Computed values

According to r2SCAN meta-GGA, Al2PtCo [P4/mmm, no. 123] has a theoretical band-gap energy of 0.00 eV.

At the HSE06@PBE level, Pb2AsTaO6 [Amm2, no. 38] (+2% uniaxial strain along [001]) shows a theoretical band-gap energy of 1.69 eV.

At the LAK level, Zr2HfSr3O9 [P4/mmm, no. 123] (remark: doubtful: it includes the strain energy of another functional's geometry) shows a ΔHf of -3.65 eV per atom.

At the DFT (PBEsol) level, Zn8S5Se3 [P3m1] shows a conduction-band effective mass of 0.14 mₑ.

According to PET-OMat-S (machine-learned potential), Al2InSb3 [P3m1, no. 156] has a Hill-averaged shear modulus GH of 22.69 GPa, a Hill-averaged Young's modulus of 58.21 GPa, an elastic stiffness c11 of 78.02 GPa, an elastic stiffness c12 of 29.68 GPa, an elastic stiffness c13 of 24.89 GPa and an elastic stiffness c33 of 86.94 GPa.

According to DFT (PBEsol), B3P2As [Cmc21, no. 36] has a hole effective mass mh* harmonically averaged over directions of 0.337 mₑ, a Hill-averaged shear modulus GH of 150.9 GPa, a Hill-averaged Young's modulus of 344.5 GPa, a Poisson's ratio (Voigt–Reuss–Hill average) of 0.141 and an empirical-model Hv of 22.79 GPa.

At the r2SCAN meta-GGA level, Au4Cu2Pd3Sb3 [P3m1] shows a ΔHf of 0.09 eV per atom.

According to PBE+D3(BJ), ordered WS1.2Se0.8 [Cm, no. 8] (-1.6% biaxial strain in the (001) plane) has a hole effective mass mh* harmonically averaged over directions of 0.704 mₑ, an E_strain of 4.617 meV per atom and an average in-plane stress (tensile positive) of -2.539 GPa.

According to DFT (PBE), Mg7SeTe6 [R-3m] has a volume of 25.8 Å³ per atom.

At the DFT (PBE) level, Zn2Sn3MgO6 [P3m1, no. 156] shows a ρ of 5.012 g/cm^3, a mean distance to the closest neighbouring atom of 2.086 angstrom, an a of 3.390 angstrom, a lattice parameter c of 20.21 angstrom and an avg. NN distance at the Sn site (4 neighbors) of 2.490 angstrom.

At the PET-OMAD-S (machine-learned potential) level, Sc2BAlN4 [P4/mmm, no. 123] shows an elastic stiffness c44 of 157.2 GPa, a Poisson's ratio (Voigt–Reuss–Hill average) of 0.191, an isotropic aggregate VP of 9.936 km s⁻¹, an aggregate shear-wave velocity VS of 6.141 km s⁻¹ and a θD from the mean sound velocity of 950.2 K.

At the SevenNet-l3i5 (machine-learned potential) level, BiSb3S6 [R3m, no. 160] (remark: doubtful: it includes the strain energy of another functional's geometry) shows a ΔHf of -0.23 eV per atom.